{"compound": "diamond cubic Si", "space_group": "Fd-3m", "system": "Ga on Si's site next to Sn on Si's site, charge 0, spin 1/2, about C3v symmetry, nucleus: Si with 4 Si at 2.35 to 2.36 Å, 3.87 Å from the atom with the most spin, mean of 3 alike", "method": "PBEsol on HSE06 geometries", "remark": "probably depends on the cell's size; the isotropic part lacks core polarization", "isotropic part of the ²⁹Si hyperfine tensor [MHz]": -4.59, "anisotropic HF interaction constant b for ²⁹Si (defined by A∥ = a + 2b) [MHz]": -3.18}